Simulation summary

- TiN(111) bearing a full monolayer of O on the next N sites, one third of them capped with H, vs. amorphous HfO2 at 6.7 OH/nm², initial uptake of MoO2Cl2 after the inhibitor acetylacetone (enol) (100 Pa; a full layer wherever it stays), P_prec = 10 Pa: transition-state theory on rev-vdW-DF2//r²SCAN+rVV10 (no better than guessing on published processes) (remark: this method missed its lab check on sticking probabilities; first steps on ideal surfaces, not a film's selectivity; one patch of a glass that a learned potential made; the limits are for a further step that takes 1 s or no time; this approach missed its lab check on selectivity; uptake on HfO2 is rough; uptake on oxidised TiN is rough) lower-bound log₁₀ uptake-rate ratio, oxidised TiN/HfO2, at 250 °C 6.9, upper limit of lg(R_TiN,ox/R_HfO2) at T = 250 °C 9.7